Relaxed structures from a DFT study of Rh on Mg's site in MgO (Fm-3m)

They can include metastable forms and reference structures, such as a clean host or a free molecule. Learned potentials proposed many of the starting structures, and made any amorphous part.

A periodic cell (Mg79O80Rh, charge -1, net moment 2 μB), relaxed in DD-r2SCAN (33.3% exact exchange):
160
Lattice="4.1658 8.3316 -8.3316 8.3316 8.3316 4.1658 8.3316 -8.3316 4.1658" pbc="T T T"
Mg 4.164 6.264 -6.264
Mg 6.231 8.332 -6.264
O 6.247 6.249 -6.249
O 8.35 8.332 -6.231
O 8.311 2.099 -4.167
Mg 10.43 2.068 -4.166
O 2.082 4.166 -4.165
Mg 4.162 4.166 -4.164
O 6.246 4.169 -4.165
Mg 8.329 4.165 -4.168
O 10.398 4.186 -4.166
O 8.327 6.249 -4.166
Mg 6.241 6.253 -4.167
Mg 10.407 6.252 -4.166
Mg 8.326 8.332 -4.167
O 10.416 8.332 -4.162
O 8.327 10.414 -4.166
Mg 10.407 10.412 -4.166
O 10.398 12.477 -4.166
O 4.163 6.233 -4.145
O 6.26 8.332 -4.146
Mg 6.248 0 -2.082
O 8.312 0 -2.07
Mg 10.43 0 -2.1
O 2.082 2.083 -2.081
Mg 4.163 2.079 -2.075
O 6.248 2.086 -2.082
Mg 8.333 2.079 -2.09
O 10.414 2.083 -2.084
Mg 12.496 2.068 -2.098
O 14.578 2.083 -2.083
O 4.165 4.162 -2.08
Mg 6.248 4.166 -2.082
O 8.331 4.162 -2.085
Mg 10.418 4.165 -2.087
O 12.496 4.186 -2.067
Mg 14.575 4.165 -2.087
O 6.248 6.246 -2.082
Mg 8.331 6.241 -2.087
O 10.414 6.251 -2.085
Mg 12.495 6.252 -2.075
O 14.577 6.251 -2.083
Mg 16.664 6.252 -2.078
Mg 6.248 8.332 -2.082
O 8.335 8.332 -2.09
Mg 10.419 8.332 -2.085
O 12.5 8.332 -2.085
Mg 14.577 8.332 -2.087
Mg 8.331 10.422 -2.087
O 10.414 10.412 -2.085
Mg 12.495 10.412 -2.075
O 14.577 10.412 -2.083
Mg 16.664 10.411 -2.078
Mg 10.418 12.499 -2.087
O 12.496 12.477 -2.067
Mg 14.575 12.499 -2.087
O 12.496 0 -1.904
Mg 6.253 -2.09 0
O 8.332 -2.082 -0.004
Mg 10.419 -2.079 -0.001
Rh -0.001 0 0.001
O 2.26 0 0.002
Mg 4.208 0 0.003
O 6.256 0 0.004
Mg 8.333 0 -0.004
O 10.396 0 0.019
Mg 12.494 0 0.044
Mg 2.066 2.068 0.001
O 4.185 2.099 0.002
Mg 6.253 2.09 0
O 8.332 2.082 -0.004
Mg 10.419 2.08 -0.001
O 12.495 2.098 0.021
Mg 14.572 2.079 -0.002
Mg 4.167 4.165 0.003
O 6.25 4.169 0.001
Mg 8.334 4.166 -0.001
O 10.414 4.166 0.001
Mg 12.494 4.165 0.002
O 14.577 4.162 0.001
Mg 16.661 4.166 -0.002
O 8.333 6.233 -0.019
O 12.496 6.249 0.005
Mg 14.575 6.241 0.001
O 16.642 6.233 -0.001
Mg 6.255 6.253 0.003
Mg 10.409 6.252 0.002
Mg 18.761 6.264 0
Mg 8.334 8.332 -0.043
O 10.431 8.332 -0.018
Mg 12.495 8.332 0.005
O 14.571 8.332 -0.003
Mg 16.619 8.332 -0.002
O 18.567 8.332 0
Mg 10.409 10.411 0.002
O 12.496 10.414 0.005
Mg 14.575 10.422 0.001
O 8.332 8.332 1.905
O 4.165 -4.166 2.083
Mg 6.253 -4.167 2.088
Mg 10.409 -4.167 2.088
O 8.332 -4.145 2.068
Mg 4.163 -2.079 2.079
O 6.251 -2.08 2.084
Mg 8.332 -2.08 2.076
O 10.414 -2.08 2.086
Mg 12.497 -2.09 2.088
Mg 6.25 0 2.088
O 8.327 0 2.086
Mg 10.409 0 2.086
O 12.493 0 2.092
Mg 4.163 2.08 2.079
O 6.251 2.08 2.084
Mg 8.332 2.08 2.076
O 10.413 2.08 2.086
Mg 12.497 2.09 2.088
O 14.58 2.086 2.083
O 8.332 4.146 2.068
O 4.165 4.166 2.083
Mg 6.253 4.167 2.088
Mg 10.409 4.167 2.088
O 12.497 4.169 2.086
Mg 14.58 4.166 2.083
O 16.662 4.169 2.081
O 6.249 6.249 2.084
O 10.413 6.249 2.085
O 14.58 6.246 2.083
O 18.746 6.249 2.082
Mg 8.332 6.264 2.1
Mg 12.495 6.253 2.091
Mg 16.665 6.253 2.076
Mg 10.398 8.332 2.101
O 12.516 8.332 2.071
O 14.567 0 4.147
O 16.664 2.098 4.146
O 8.331 -6.07 4.166
Mg 8.331 -4.121 4.166
O 10.429 -4.145 4.167
O 8.331 -2.071 4.166
Mg 10.421 -2.08 4.168
O 12.501 -2.082 4.167
Mg 8.331 0 4.166
O 10.412 0 4.163
Mg 12.501 0 4.168
O 8.331 2.071 4.166
Mg 10.421 2.08 4.168
O 12.501 2.082 4.167
Mg 14.587 2.079 4.168
Mg 8.331 4.122 4.166
O 10.429 4.146 4.167
Mg 12.498 4.166 4.169
O 14.582 4.162 4.166
Mg 16.665 4.165 4.165
O 8.331 6.07 4.166
O 12.517 6.233 4.168
Mg 10.398 6.264 4.167
O 12.478 0 6.232
O 14.581 2.083 6.25
Mg 14.597 0 6.265
Mg 16.663 2.068 6.265

A periodic cell (Mg79O80Rh, charge +1), relaxed in r2SCAN:
160
Lattice="4.2038 8.4076 -8.4076 8.4076 8.4076 4.2038 8.4076 -8.4076 4.2038" pbc="T T T"
O 8.406 4.204 -6.305
Mg 4.202 6.288 -6.287
O 6.297 6.313 -6.313
Mg 6.322 8.408 -6.288
Rh 12.61 0 -4.203
O 8.41 2.095 -4.203
Mg 10.491 2.12 -4.203
O 12.61 2.081 -4.203
Mg 4.202 4.201 -4.2
O 6.303 4.205 -4.205
Mg 8.403 4.207 -4.204
O 10.516 4.2 -4.204
Mg 12.61 4.24 -4.203
O 4.203 6.313 -4.206
Mg 6.305 6.304 -4.2
O 8.404 6.306 -4.207
Mg 10.506 6.31 -4.204
O 12.61 6.311 -4.203
O 6.296 8.408 -4.208
Mg 8.409 8.408 -4.203
O 10.506 8.408 -4.206
Mg 12.61 8.408 -4.203
O 8.405 10.509 -4.207
Mg 10.506 10.505 -4.204
O 12.61 10.505 -4.203
O 10.516 12.615 -4.204
Mg 12.61 12.575 -4.203
O 12.61 14.734 -4.203
Mg 6.304 0 -2.101
O 8.411 0 -2.109
Mg 10.492 0 -2.084
O 12.61 0 -2.122
O 2.093 2.095 -2.093
Mg 4.205 2.104 -2.102
O 6.304 2.101 -2.101
Mg 8.404 2.104 -2.1
O 10.516 2.095 -2.109
Mg 12.61 2.12 -2.084
O 14.704 2.095 -2.109
O 4.201 4.203 -2.099
Mg 6.304 4.204 -2.101
O 8.408 4.203 -2.103
Mg 10.506 4.208 -2.1
O 12.609 4.2 -2.108
Mg 14.713 4.208 -2.099
O 16.814 4.204 -2.101
O 6.304 6.307 -2.101
Mg 8.406 6.303 -2.106
O 10.507 6.306 -2.102
Mg 12.609 6.31 -2.099
O 14.711 6.306 -2.099
Mg 16.811 6.304 -2.102
O 8.405 8.408 -2.107
Mg 10.51 8.408 -2.106
O 12.607 8.408 -2.099
Mg 14.707 8.408 -2.103
O 16.818 8.408 -2.092
Mg 8.406 10.512 -2.106
O 10.507 10.509 -2.102
Mg 12.609 10.505 -2.099
O 14.711 10.509 -2.1
Mg 16.811 10.511 -2.102
Mg 10.506 12.608 -2.1
O 12.609 12.615 -2.108
Mg 14.713 12.608 -2.099
O 10.508 -4.204 0.001
Mg 6.309 -2.104 0.001
O 8.41 -2.101 -0.001
Mg 10.507 -2.103 0.004
O 2.08 0 0.001
Mg 4.238 0 0.001
O 6.311 0 -0.001
Mg 8.406 0 0.003
O 10.518 0 -0.003
Mg 12.61 0 0.036
Mg 2.118 2.12 0.001
O 4.199 2.095 0.001
Mg 6.309 2.104 0.001
O 8.41 2.102 -0.001
Mg 10.507 2.104 0.004
O 12.61 2.095 -0.002
Mg 14.713 2.104 0.004
Mg 4.206 4.207 0.002
O 6.306 4.205 0.003
Mg 8.407 4.201 -0.002
O 10.508 4.204 0.001
Mg 12.609 4.207 0.004
O 14.71 4.203 -0.001
Mg 16.811 4.201 0
Mg 6.303 6.304 -0.001
O 8.406 6.313 0.004
Mg 10.509 6.304 -0.002
O 12.606 6.306 0.003
Mg 14.707 6.303 0.001
O 16.817 6.313 0.001
Mg 18.899 6.288 0.001
Mg 8.407 8.408 -0.034
O 10.499 8.408 0.005
Mg 12.61 8.408 -0.001
O 14.706 8.408 0.003
Mg 16.779 8.408 0.001
O 18.937 8.408 0.001
Mg 10.509 10.511 -0.002
O 12.606 10.509 0.003
Mg 14.707 10.512 0.001
Mg 6.304 -4.2 2.101
O 8.407 -4.207 2.11
Mg 10.51 -4.2 2.102
Mg 4.206 -2.103 2.104
O 6.305 -2.102 2.101
Mg 8.408 -2.097 2.101
O 10.51 -2.102 2.104
Mg 12.61 -2.104 2.108
O 4.199 0 2.094
Mg 6.31 0 2.104
O 8.409 0 2.101
Mg 10.507 0 2.108
O 12.612 0 2.109
Mg 14.712 0 2.103
Mg 4.206 2.104 2.104
O 6.305 2.102 2.101
Mg 8.408 2.097 2.101
O 10.51 2.102 2.104
Mg 12.61 2.104 2.108
O 14.712 2.101 2.103
Mg 6.303 4.2 2.101
O 8.407 4.207 2.11
Mg 10.51 4.2 2.102
O 12.608 4.205 2.105
Mg 14.712 4.204 2.103
O 16.816 4.205 2.101
O 6.312 6.313 2.111
Mg 8.406 6.288 2.086
O 10.5 6.313 2.111
Mg 12.613 6.304 2.102
O 14.712 6.307 2.103
Mg 16.811 6.304 2.104
O 18.924 6.313 2.095
O 8.406 8.408 2.124
Mg 10.525 8.408 2.086
O 12.605 8.408 2.111
O 10.501 -4.207 4.206
Mg 10.51 -2.097 4.206
O 12.612 -2.101 4.209
O 10.51 0 4.208
Mg 12.608 0 4.205
O 14.721 0 4.21
Mg 10.51 2.097 4.206
O 12.612 2.102 4.209
Mg 14.711 2.104 4.202
O 16.814 2.095 4.208
O 10.501 4.207 4.206
Mg 12.613 4.201 4.205
O 14.714 4.203 4.206
Mg 16.815 4.207 4.202
Mg 10.525 6.288 4.205
O 12.607 6.313 4.205
Mg 14.695 0 6.29
O 14.72 2.095 6.315
Mg 16.814 2.12 6.29

A periodic cell (Mg79O80Rh, net moment 1 μB), relaxed in r2SCAN:
160
Lattice="4.2038 8.4076 -8.4076 8.4076 8.4076 4.2038 8.4076 -8.4076 4.2038" pbc="T T T"
O 8.406 4.204 -6.305
Mg 4.202 6.326 -6.28
O 6.299 6.312 -6.304
Mg 8.404 6.308 -6.303
Mg 6.285 8.408 -6.28
O 8.404 8.408 -6.303
Mg 8.404 10.508 -6.303
Rh 12.61 0 -4.203
O 8.408 2.098 -4.205
Mg 10.508 2.101 -4.204
O 12.61 2.13 -4.203
Mg 4.201 4.203 -4.198
O 6.305 4.201 -4.203
Mg 8.406 4.2 -4.205
O 10.511 4.2 -4.205
Mg 12.61 4.218 -4.203
O 4.201 6.29 -4.176
Mg 6.302 6.305 -4.195
O 8.407 6.301 -4.205
Mg 10.507 6.304 -4.205
O 12.61 6.305 -4.203
O 6.317 8.408 -4.179
Mg 8.406 8.408 -4.202
O 10.509 8.408 -4.205
Mg 12.61 8.408 -4.203
O 8.407 10.514 -4.205
Mg 10.507 10.511 -4.205
O 12.61 10.51 -4.203
O 10.511 12.616 -4.205
Mg 12.61 12.598 -4.203
O 12.61 14.686 -4.203
Mg 6.304 0 -2.101
O 8.409 0 -2.101
Mg 10.528 0 -2.077
O 2.094 2.095 -2.101
Mg 4.2 2.097 -2.101
O 6.304 2.099 -2.101
Mg 8.409 2.097 -2.101
O 10.514 2.095 -2.101
Mg 12.61 2.082 -2.077
O 14.706 2.096 -2.1
O 4.2 4.194 -2.095
Mg 6.304 4.199 -2.101
O 8.409 4.194 -2.107
Mg 10.512 4.199 -2.102
O 12.611 4.199 -2.101
Mg 14.709 4.201 -2.099
O 16.814 4.204 -2.101
O 6.304 6.299 -2.101
Mg 8.408 6.295 -2.11
O 10.512 6.301 -2.109
Mg 12.611 6.305 -2.101
O 14.712 6.305 -2.101
O 8.412 8.408 -2.115
Mg 10.516 8.408 -2.111
O 12.615 8.408 -2.107
Mg 14.712 8.408 -2.104
Mg 8.408 10.52 -2.11
O 10.512 10.514 -2.109
Mg 12.611 10.511 -2.101
O 14.712 10.51 -2.101
Mg 10.512 12.617 -2.102
O 12.611 12.616 -2.101
Mg 14.709 12.614 -2.099
O 12.61 0 -1.916
Mg 8.409 8.408 -0.062
O 10.508 -4.204 0.001
Mg 6.306 -2.103 0.002
O 8.406 -2.102 0.002
Mg 10.509 -2.101 0.011
O 2.131 0 0.002
Mg 4.218 0 0.003
O 6.306 0 0.002
Mg 8.407 0 0.005
O 10.493 0 0.028
Mg 2.101 2.101 0.002
O 4.201 2.098 0.003
Mg 6.306 2.103 0.002
O 8.406 2.103 0.002
Mg 10.509 2.102 0.011
O 12.609 2.117 0.028
Mg 14.71 2.103 0.009
Mg 4.202 4.2 0.003
O 6.304 4.201 0.001
Mg 8.407 4.203 -0.004
O 10.508 4.204 0.001
Mg 12.609 4.205 0.005
O 14.713 4.207 0.001
Mg 16.814 4.207 -0.001
Mg 6.307 6.305 -0.007
O 8.408 6.29 -0.026
Mg 10.507 6.306 -0.009
O 12.61 6.305 0
Mg 14.711 6.305 0
O 16.815 6.31 -0.001
Mg 18.915 6.306 0
O 10.524 8.408 -0.026
Mg 12.61 8.408 -0.004
O 14.71 8.408 -0.001
Mg 16.798 8.408 -0.001
O 18.885 8.408 0
Mg 10.507 10.509 -0.009
O 12.61 10.51 0
Mg 14.711 10.511 0
Mg 12.607 0 0.064
O 8.407 8.408 1.918
Mg 6.307 -4.206 2.101
O 8.406 -4.208 2.102
Mg 10.504 -4.209 2.103
O 6.304 -2.103 2.103
Mg 8.406 -2.103 2.103
O 10.505 -2.106 2.111
Mg 12.608 -2.112 2.112
Mg 6.305 0 2.106
O 8.401 0 2.108
Mg 10.5 0 2.113
O 12.605 0 2.117
Mg 14.712 0 2.103
O 6.304 2.103 2.103
Mg 8.406 2.103 2.103
O 10.505 2.106 2.111
Mg 12.608 2.112 2.112
O 14.712 2.109 2.103
Mg 6.307 4.206 2.101
O 8.406 4.208 2.102
Mg 10.504 4.209 2.103
O 12.607 4.214 2.109
Mg 14.712 4.209 2.103
O 16.817 4.214 2.096
O 6.31 6.312 2.102
Mg 8.407 6.326 2.078
O 10.502 6.313 2.103
Mg 12.607 6.311 2.103
O 14.712 6.309 2.103
Mg 16.817 6.311 2.103
O 18.922 6.313 2.103
Mg 10.489 8.408 2.079
O 12.607 8.408 2.102
O 10.506 -4.208 4.207
Mg 10.509 -2.103 4.207
O 12.61 -2.106 4.207
O 10.508 0 4.207
Mg 12.61 0 4.204
O 14.7 0 4.181
Mg 10.509 2.104 4.207
O 12.61 2.106 4.207
Mg 14.714 2.103 4.197
O 16.815 2.117 4.178
O 10.506 4.208 4.207
Mg 12.61 4.207 4.207
O 14.711 4.206 4.205
Mg 16.815 4.205 4.2
Mg 10.509 6.306 4.206
O 12.609 6.31 4.207
Mg 12.612 -2.1 6.305
O 12.613 0 6.305
Mg 14.732 0 6.282
Mg 12.612 2.1 6.305
O 14.718 2.096 6.305
Mg 16.814 2.082 6.282

A periodic cell (Mg79O80Rh, charge -1, net moment 2 μB), relaxed in r2SCAN:
160
Lattice="4.2038 8.4076 -8.4076 8.4076 8.4076 4.2038 8.4076 -8.4076 4.2038" pbc="T T T"
Mg 4.203 6.324 -6.324
O 6.303 6.306 -6.306
Mg 6.285 8.408 -6.324
O 8.425 8.408 -6.288
O 8.387 2.117 -4.205
Mg 10.527 2.084 -4.204
O 2.101 4.204 -4.203
Mg 4.2 4.205 -4.202
O 6.303 4.207 -4.203
Mg 8.406 4.203 -4.206
O 10.493 4.224 -4.204
O 4.201 6.291 -4.183
Mg 6.298 6.31 -4.206
O 8.403 6.306 -4.204
Mg 10.501 6.309 -4.205
O 6.317 8.408 -4.184
Mg 8.401 8.408 -4.206
O 10.511 8.408 -4.2
O 8.403 10.509 -4.204
Mg 10.501 10.507 -4.205
O 10.493 12.591 -4.204
Mg 6.305 0 -2.101
O 8.388 0 -2.089
Mg 10.527 0 -2.121
O 2.1 2.102 -2.1
Mg 4.201 2.098 -2.094
O 6.305 2.105 -2.101
Mg 8.409 2.098 -2.109
O 10.51 2.102 -2.103
Mg 12.61 2.084 -2.12
O 14.711 2.102 -2.102
O 4.203 4.2 -2.099
Mg 6.305 4.204 -2.101
O 8.407 4.2 -2.104
Mg 10.513 4.202 -2.106
O 12.61 4.224 -2.086
Mg 14.708 4.202 -2.106
O 6.305 6.303 -2.101
Mg 8.407 6.298 -2.106
O 10.509 6.308 -2.104
Mg 12.609 6.309 -2.094
O 14.71 6.308 -2.102
Mg 16.817 6.309 -2.096
Mg 6.305 8.408 -2.101
O 8.411 8.408 -2.11
Mg 10.514 8.408 -2.104
O 12.614 8.408 -2.104
Mg 14.71 8.408 -2.106
Mg 8.407 10.517 -2.106
O 10.509 10.507 -2.104
Mg 12.609 10.507 -2.094
O 14.71 10.507 -2.102
Mg 16.817 10.506 -2.096
Mg 10.513 12.613 -2.106
O 12.61 12.591 -2.086
Mg 14.708 12.613 -2.106
O 12.61 0 -1.921
Mg 6.31 -2.109 0
O 8.408 -2.101 -0.004
Mg 10.514 -2.098 -0.002
Rh -0.001 0 0.001
O 2.281 0 0.002
Mg 4.248 0 0.003
O 6.314 0 0.004
Mg 8.41 0 -0.005
O 10.492 0 0.019
Mg 12.608 0 0.045
Mg 2.083 2.084 0.001
O 4.223 2.117 0.002
Mg 6.31 2.11 0
O 8.408 2.101 -0.004
Mg 10.514 2.098 -0.002
O 12.609 2.117 0.02
Mg 14.705 2.098 -0.002
Mg 4.204 4.203 0.004
O 6.307 4.207 0.001
Mg 8.41 4.205 0
O 10.509 4.204 0.001
Mg 12.608 4.203 0.001
O 14.71 4.2 0
Mg 16.814 4.205 -0.002
Mg 6.312 6.31 0.003
O 8.409 6.291 -0.019
Mg 10.504 6.309 0.003
O 12.61 6.306 0.005
Mg 14.708 6.298 0.001
O 16.795 6.291 -0.001
Mg 18.935 6.324 0
Mg 8.409 8.408 -0.044
O 10.526 8.408 -0.018
Mg 12.608 8.408 0.006
O 14.704 8.408 -0.003
Mg 16.77 8.408 -0.002
O 18.736 8.408 0
Mg 10.504 10.506 0.003
O 12.61 10.509 0.005
Mg 14.708 10.517 0.001
O 8.408 8.408 1.922
O 4.203 -4.204 2.102
Mg 6.31 -4.205 2.107
O 8.408 -4.184 2.087
Mg 10.504 -4.205 2.107
Mg 4.201 -2.098 2.097
O 6.308 -2.099 2.103
Mg 8.408 -2.099 2.095
O 10.509 -2.099 2.105
Mg 12.611 -2.109 2.107
Mg 6.307 0 2.107
O 8.403 0 2.105
Mg 10.504 0 2.105
O 12.607 0 2.111
Mg 4.201 2.098 2.097
O 6.308 2.099 2.103
Mg 8.408 2.099 2.095
O 10.509 2.099 2.105
Mg 12.611 2.11 2.107
O 14.713 2.105 2.102
O 4.203 4.204 2.102
Mg 6.31 4.205 2.107
O 8.408 4.184 2.087
Mg 10.504 4.205 2.107
O 12.611 4.207 2.105
Mg 14.713 4.204 2.102
O 16.815 4.207 2.1
O 6.307 6.306 2.103
Mg 8.407 6.324 2.121
O 10.508 6.306 2.104
Mg 12.608 6.31 2.11
O 14.713 6.303 2.102
Mg 16.817 6.31 2.095
O 18.917 6.306 2.101
Mg 10.49 8.408 2.122
O 12.63 8.408 2.09
O 8.407 -6.125 4.204
Mg 8.407 -4.158 4.204
O 10.524 -4.184 4.205
O 8.407 -2.089 4.204
Mg 10.516 -2.099 4.206
O 12.615 -2.101 4.205
Mg 8.407 0 4.204
O 10.507 0 4.201
Mg 12.616 0 4.207
O 14.701 0 4.185
O 8.407 2.09 4.204
Mg 10.516 2.099 4.206
O 12.615 2.101 4.205
Mg 14.72 2.098 4.207
O 16.816 2.117 4.185
Mg 8.407 4.158 4.204
O 10.524 4.184 4.205
Mg 12.612 4.205 4.207
O 14.715 4.2 4.204
Mg 16.818 4.203 4.203
O 8.407 6.125 4.204
Mg 10.49 6.324 4.205
O 12.631 6.291 4.206
O 12.592 0 6.289
Mg 14.733 0 6.325
O 14.714 2.102 6.307
Mg 16.815 2.084 6.325
